Calculated properties

crystal, space group, case, experimental value, theory, calculated minimum vertical band gap [eV]
YGaAl₂O₆, Cm, -, -, PBEsol, 3.269
GaInO₃, R32, -1.5% uniaxial deformation along [0001], "unstrained GaInO3 (β-Ga2O3 type, C2/m): band gap = 3.3 eV (approximate)", HSE06@PBE, 3.455
InAl₅Sb₆, C222, -, -, HSE06@PBE, 1.760
Sc₃AlN₄, C2/m, -, -, r²SCANh, 2.416